Within r²SCAN, wurtzite H4NF (+0.5% equibiaxial strain in (0001)) is found to have a strain energy of 0.050 meV per atom and an average in-plane stress (tensile positive) of 0.160 GPa.

tungsten molybdenum silicide (W2MoSi6) (C222, #21) (+1% uniaxial strain parallel to [001]) was studied in GGA-PBE, where its strain energy equals 1.357 meV per atom and its σ_uniaxial (tensile > 0) equals 3.246 GPa.

CdAl2GeO6 (R3) (+1.5% shear strain between [1-100] and [11-20]) was studied in PET-MAD-S 1.6+D3(BJ) (machine-learned potential), where its strain energy equals 0.810 meV per atom and its shear stress equals 1.806 GPa.

Within MACE-MPA-0 (machine-learned potential), magnesium cadmium gallium oxide (MgCdGa4O8) (F-43m, #216) (uniaxial [110] strain of +2%, laterally clamped) is found to have a strain energy of 3.546 meV per atom and a σ_uniaxial (tensile > 0) of 4.933 GPa.